{"compound": "amorphous-phase InGaZnO4", "system": "In atom (bonded to 6 O; 3.57 Å from the defect) at interstitial H (charge +1; as a hydroxyl; nearest metals Zn at 2.4 Å, Ga at 2.5 Å, In at 2.8 Å, In at 2.9 Å and Zn at 2.9 Å)", "method": "HSE06 on r2SCAN geometries", "remark": "such values missed their lab check, which had only other elements; a learned potential made the glass; includes a lasting rearrangement of the glass", "quadrupole coupling C_Q of ¹¹⁵In [MHz]": 120}